formula & case & method & remark & thermochemical reaction threshold ΔE(0 K) [eV] \\
\hline
gas-phase DEA channel C$_2$H$_3$Cl + e⁻ → CHCl + CH$_2$⁻ & parent molecule: chloroethylene & ωB97M-V//ωB97X-D3(BJ) & not checked against measurements; a ground state's spin is unsure & 6.37 \\
gas-phase ion-pair formation e⁻ + HfCl3(NMe2) → HfCl2(NMe2)⁺ + Cl⁻ + e⁻ & - & r2SCAN-D4//ωB97X-D3(BJ) & not checked against measurements & 8.55 \\
the gas-phase dissociative ionization e⁻ + SiH2F(NsBu2) → SiH2F + NsBu2⁺ (rearranged) + 2 e⁻ & - & r2SCAN-D4//ωB97X-D3(BJ) & not checked against measurements & 8.43 \\
gas-phase DEA channel Mg(NH$_2$)$_2$ + e⁻ → Mg(NH$_2$)⁻ + NH$_2$ & - & r2SCAN-D4//ωB97X-D3(BJ) & not checked against measurements & 2.43 \\
gas-phase dissociative electron attachment e⁻ + SiCl3(OSiMe3) → SiCl2(OSiMe3)⁻ + Cl & - & ωB97M-V//ωB97X-D3(BJ) & not checked against measurements & 2.24 \\
gas-phase dissociative electron attachment e⁻ + CMe → C⁻ + CH3 & - & B2GP-PLYP-D3(BJ)//ωB97X-D3(BJ) & not checked against measurements & 2.43 \\
O-atom loss on electron ionization of gaseous ReOF (products: ReF⁺ + O + 2 e⁻) & - & B2GP-PLYP-D3(BJ)//ωB97X-D3(BJ) & not checked against measurements & 15.10 \\
gas-phase DEA channel ZrCl$_2$(NH$_2$)$_2$ + e⁻ → ZrCl$_2$(NH$_2$) + NH$_2$⁻ & - & r2SCAN-D4//ωB97X-D3(BJ) & not checked against measurements & 3.53 \\
dissociative attachment process e + InBr$_3$(CO) → Br + InBr$_2$(CO)⁻ in the gas phase & - & B2GP-PLYP-D3(BJ)//ωB97X-D3(BJ) & not checked against measurements & 0.00 \\
O-atom loss on electron ionization of gaseous RuO$_2$I$_2$ (products: RuOI$_2$⁺ + O + 2 e⁻) & - & r2SCAN-D4//ωB97X-D3(BJ) & not checked against measurements & 13.07 \\
H-atom loss on electron ionization of gaseous SnH$_2$(OH$_2$) (products: SnH(OH$_2$)⁺ + H + 2 e⁻) & - & B2GP-PLYP-D3(BJ)//ωB97X-D3(BJ) & not checked against measurements & 8.82 \\
AlH$_2$(NH$_3$) + H⁻ channel of DEA to gaseous AlH$_3$(NH$_3$) & - & CCSD(T)//ωB97X-D3(BJ) & not checked against measurements & 3.02 \\
gas-phase dissociative ionization e⁻ + Ru(EtCp)Me(CO) → RuMe(CO)⁺ + EtCp + 2 e⁻ & - & B2GP-PLYP-D3(BJ)//ωB97X-D3(BJ) & not checked against measurements & 11.75 \\
InCl$_2$(PH$_3$) + Cl⁻ channel of DEA to gaseous InCl$_3$(PH$_3$) & - & PBE0-D3(BJ)//ωB97X-D3(BJ) & not checked against measurements & 0.33 \\
reaction Si(SiH$_3$)Cl$_3$(g) + e⁻ → SiCl$_3$(g) + SiH$_3$⁺(g) + 2e⁻ & - & PBE0-D3(BJ)//ωB97X-D3(BJ) & not checked against measurements & 11.42 \\
gas-phase ion-pair formation e⁻ + NHEt → CH2=NH⁺ + CH3⁻ + e⁻ & parent molecule: ethylaminyl radical & r2SCAN-D4//ωB97X-D3(BJ) & not checked against measurements & 10.68 \\
gas-phase dissociative ionization e⁻ + 1,4-C6H4F2 → C6H4F (SMILES Fc1cc[c]cc1) + F⁺ + 2 e⁻ & parent molecule: 1,4-difluorobenzene & PBE0-D3(BJ)//ωB97X-D3(BJ) & - & 22.79 \\
gas-phase ion-pair formation e⁻ + InEt2Cl → InEtCl⁻ + C2H5⁺ + e⁻ & - & r2SCAN-D4//ωB97X-D3(BJ) & not checked against measurements & 8.45 \\
gas-phase dissociative ionization e⁻ + nOctSH → CH3CH2CH2CH2CH2CH2CH2 + CH2SH⁺ + 2 e⁻ & parent molecule: 1-octanethiol & B2GP-PLYP-D3(BJ)//ωB97X-D3(BJ) & not checked against measurements & 10.96 \\
dissociative electron ionisation of an isolated Ir(CO)(NH$_3$) molecule into Ir(CO)⁺, neutral NH$_3$ and 2 outgoing electrons & - & B2GP-PLYP-D3(BJ)//ωB97X-D3(BJ) & not checked against measurements & 10.59 \\
gas-phase DEA channel ZnCl(NC$_4$H$_8$) + e⁻ → ZnCl⁻ + NC$_4$H$_8$ & ligand: pyrrolidino & r2SCAN-D4//ωB97X-D3(BJ) & not checked against measurements & 0.52 \\
gas-phase dissociative electron attachment e⁻ + Nb(NtBu)(NEt2)2 → Nb(NtBu)(NEt2) + NEt2⁻ & - & B2GP-PLYP-D3(BJ)//ωB97X-D3(BJ) & not checked against measurements; a ground state's spin is unsure & 3.42 \\
gas-phase dissociative ionization e⁻ + AlMe2(CH2Ph) → AlMe2 + CH2Ph⁺ + 2 e⁻ & - & ωB97M-V//ωB97X-D3(BJ) & not checked against measurements & 10.31 \\
gas-phase ion-pair formation e⁻ + CNMe → CN⁻ + CH3⁺ + e⁻ & parent molecule: methyl isocyanide & r2SCAN-D4//ωB97X-D3(BJ) & not checked against measurements & 10.38 \\